[r2SCAN+U] In2NpBr6 (space group P2_1/c, #14): average Bader volume per In atom = 32.0 Å^3, average Bader volume per Np atom = 19.4 Å^3, average Bader volume per Br atom = 40.2 Å^3
[r2SCAN+rVV10] MgSb4Se7 (space group P-3m1): average Bader volume per Mg atom = 6.3 Å^3, average Bader volume per Sb atom = 22.3 Å^3, average Bader volume per Se atom = 31.2 Å^3
[DFT-r2SCAN] RhPtAs (space group F-43m, #216): average Bader volume per Rh atom = 16.2 Å^3, average Bader volume per Pt atom = 19.2 Å^3, average Bader volume per As atom = 13.0 Å^3
[DFT-r2SCAN] Sc2TiNi2 (space group P4/mbm, #127): average Bader volume per Sc atom = 11.9 Å^3, average Bader volume per Ti atom = 16.1 Å^3, average Bader volume per Ni atom = 21.8 Å^3
[DFT-r2SCAN] YMgZn2Ga2 (space group P-3m1, #164): average Bader volume per Y atom = 16.2 Å^3, average Bader volume per Mg atom = 6.4 Å^3, average Bader volume per Zn atom = 20.2 Å^3, average Bader volume per Ga atom = 23.7 Å^3
[r2SCAN+rVV10] ZrGeF6 (space group P2/c, #13): average Bader volume per Zr atom = 9.3 Å^3, average Bader volume per Ge atom = 15.9 Å^3, average Bader volume per F atom = 13.1 Å^3
[r2SCAN+rVV10] Na2AgYI6 (space group R3, #146): average Bader volume per Na atom = 9.9 Å^3, average Bader volume per Ag atom = 27.4 Å^3, average Bader volume per Y atom = 16.0 Å^3, average Bader volume per I atom = 51.7 Å^3
[DFT-r2SCAN] BaNi2Ir (space group R3m, #160): average Bader volume per Ba atom = 28.2 Å^3, average Bader volume per Ni atom = 16.0 Å^3, average Bader volume per Ir atom = 23.9 Å^3
[DFT-r2SCAN] LaPd4Ag2 (space group I4/mmm, #139): average Bader volume per La atom = 20.2 Å^3, average Bader volume per Pd atom = 18.6 Å^3, average Bader volume per Ag atom = 16.6 Å^3
[DFT-r2SCAN] Ba2SrRhO6 (space group C2/m): average Bader volume per Ba atom = 23.7 Å^3, average Bader volume per Sr atom = 15.1 Å^3, average Bader volume per Rh atom = 9.4 Å^3, average Bader volume per O atom = 13.9 Å^3
[r2SCAN+rVV10] C14H17N3O4S (space group P-1, #2): average Bader volume per C atom = 9.0 Å^3, average Bader volume per H atom = 5.6 Å^3, average Bader volume per O atom = 15.6 Å^3, average Bader volume per N atom = 13.9 Å^3, average Bader volume per S atom = 30.6 Å^3
[r2SCAN+rVV10] Ba4AuBi2As2 (space group C2/m): average Bader volume per Ba atom = 29.4 Å^3, average Bader volume per Au atom = 31.2 Å^3, average Bader volume per Bi atom = 45.3 Å^3, average Bader volume per As atom = 38.5 Å^3
[DFT-r2SCAN] MgMnPa2O8 (space group C2, #5): average Bader volume per Mg atom = 4.7 Å^3, average Bader volume per Mn atom = 7.1 Å^3, average Bader volume per Pa atom = 14.8 Å^3, average Bader volume per O atom = 12.3 Å^3
[DFT-r2SCAN] BaAg2PdF6 (space group C2/m, #12): average Bader volume per Ag atom = 18.7 Å^3, average Bader volume per Ba atom = 23.7 Å^3, average Bader volume per Pd atom = 18.7 Å^3, average Bader volume per F atom = 13.4 Å^3
[r2SCAN+rVV10] C13H20O3 (space group P-1): average Bader volume per C atom = 7.6 Å^3, average Bader volume per H atom = 6.2 Å^3, average Bader volume per O atom = 17.1 Å^3
[DFT-r2SCAN] LiCuPuSe3 (space group Cmcm): average Bader volume per Li atom = 4.7 Å^3, average Bader volume per Cu atom = 14.0 Å^3, average Bader volume per Pu atom = 19.7 Å^3, average Bader volume per Se atom = 33.1 Å^3
[r2SCAN+rVV10] C9H9ClN2O2 (space group P-1, #2): average Bader volume per C atom = 8.6 Å^3, average Bader volume per H atom = 5.8 Å^3, average Bader volume per O atom = 17.5 Å^3, average Bader volume per N atom = 12.8 Å^3, average Bader volume per Cl atom = 27.5 Å^3
[DFT-r2SCAN] BaAu2Ga3 (space group P6/mmm): average Bader volume per Ba atom = 25.4 Å^3, average Bader volume per Au atom = 23.5 Å^3, average Bader volume per Ga atom = 18.7 Å^3
[DFT-r2SCAN] Pd6Ag5Sb (space group Immm, #71): average Bader volume per Pd atom = 16.7 Å^3, average Bader volume per Ag atom = 16.0 Å^3, average Bader volume per Sb atom = 16.4 Å^3
[DFT-r2SCAN] Bi3NF6 (space group Pbcm, #57): average Bader volume per Bi atom = 18.5 Å^3, average Bader volume per N atom = 13.2 Å^3, average Bader volume per F atom = 14.2 Å^3
[r2SCAN+rVV10] Cs3RbK2As2 (space group P3m1, #156): average Bader volume per Cs atom = 43.2 Å^3, average Bader volume per Rb atom = 33.5 Å^3, average Bader volume per K atom = 26.6 Å^3, average Bader volume per As atom = 59.1 Å^3
[r2SCAN+rVV10] C3H10I3NO3Pb (space group C2, #5): average Bader volume per N atom = 12.0 Å^3, average Bader volume per H atom = 4.3 Å^3, average Bader volume per Pb atom = 26.8 Å^3, average Bader volume per C atom = 7.5 Å^3, average Bader volume per O atom = 18.8 Å^3, average Bader volume per I atom = 51.3 Å^3
[r2SCAN+U] NiRhRuO6 (space group P-31c): average Bader volume per Ni atom = 8.9 Å^3, average Bader volume per Rh atom = 10.2 Å^3, average Bader volume per Ru atom = 9.8 Å^3, average Bader volume per O atom = 10.9 Å^3
[r2SCAN+U] Y4NiCr3O12 (space group P-1, #2): average Bader volume per Y atom = 11.9 Å^3, average Bader volume per Ni atom = 8.4 Å^3, average Bader volume per Cr atom = 7.2 Å^3, average Bader volume per O atom = 11.8 Å^3